With HSE06 + SOC, we obtain for CB electrons in ordered Ge$_{0.5}$Si$_{0.5}$O$_2$ (P3$_1$21) a thermopower at 300 K for a doping level of 1e+18 cm⁻³ of -399 μV K⁻¹, a thermopower at 300 K for a doping level of 1e+19 cm⁻³ of -208 μV K⁻¹ and a thermopower at 300 K for a doping level of 1e+20 cm⁻³ of -66 μV K⁻¹.

With HSE06 + SOC, we obtain for holes in orthorhombic MgSiN2 (Pna21) a thermopower at 300 K for a doping level of 1e+18 cm⁻³ of 636 μV K⁻¹, a thermopower at 300 K for a doping level of 1e+19 cm⁻³ of 439 μV K⁻¹, a thermopower at 300 K for a doping level of 1e+20 cm⁻³ of 247 μV K⁻¹ and a thermopower at 300 K for a doping level of 1e+21 cm⁻³ of 95 μV K⁻¹.

Calculations on valence-band holes in CdCl$_2$ (R-3m) with HSE06 + SOC yield a thermopower at 300 K for a doping level of 1e+18 cm⁻³ of 790 μV K⁻¹, a thermopower at 300 K for a doping level of 1e+19 cm⁻³ of 591 μV K⁻¹, a thermopower at 300 K for a doping level of 1e+20 cm⁻³ of 393 μV K⁻¹ and a thermopower at 300 K for a doping level of 1e+21 cm⁻³ of 198 μV K⁻¹.

With r2SCAN + SOC, we obtain for conduction electrons in LiNO3 (R-3c) a thermopower at 300 K for a doping level of 1e+18 cm⁻³ of -722 μV K⁻¹, a thermopower at 300 K for a doping level of 1e+19 cm⁻³ of -523 μV K⁻¹, a thermopower at 300 K for a doping level of 1e+20 cm⁻³ of -326 μV K⁻¹ and a thermopower at 300 K for a doping level of 1e+21 cm⁻³ of -136 μV K⁻¹.

Calculations on valence-band holes in P$_2$Te$_2$O$_9$ (Cc) with HSE06 + SOC yield a thermopower at 300 K for a doping level of 1e+18 cm⁻³ of 664 μV K⁻¹, a thermopower at 300 K for a doping level of 1e+19 cm⁻³ of 466 μV K⁻¹, a thermopower at 300 K for a doping level of 1e+20 cm⁻³ of 274 μV K⁻¹ and a thermopower at 300 K for a doping level of 1e+21 cm⁻³ of 107 μV K⁻¹.

Calculations on valence-band holes in CsCa(NO$_2$)$_3$ (R3) with r2SCAN + SOC (remark: The holes are so heavy that they may hop rather than move in bands, which the calculation assumes) yield a thermopower at 300 K for a doping level of 1e+18 cm⁻³ of 789 μV K⁻¹, a thermopower at 300 K for a doping level of 1e+19 cm⁻³ of 591 μV K⁻¹, a thermopower at 300 K for a doping level of 1e+20 cm⁻³ of 393 μV K⁻¹ and a thermopower at 300 K for a doping level of 1e+21 cm⁻³ of 197 μV K⁻¹.

With HSE06 + SOC, we obtain for holes in Ag2CdSnSe3S (Cm) a thermopower at 300 K for a doping level of 1e+18 cm⁻³ of 450 μV K⁻¹, a thermopower at 300 K for a doping level of 1e+19 cm⁻³ of 261 μV K⁻¹, a thermopower at 300 K for a doping level of 1e+20 cm⁻³ of 120 μV K⁻¹ and a thermopower at 300 K for a doping level of 1e+21 cm⁻³ of 64 μV K⁻¹.

With HSE06 + SOC, we obtain for valence-band holes in marcasite-type RuAs$_2$ a thermopower at 300 K for a doping level of 1e+18 cm⁻³ of 481 μV K⁻¹, a thermopower at 300 K for a doping level of 1e+19 cm⁻³ of 289 μV K⁻¹, a thermopower at 300 K for a doping level of 1e+20 cm⁻³ of 137 μV K⁻¹ and a thermopower at 300 K for a doping level of 1e+21 cm⁻³ of 67 μV K⁻¹.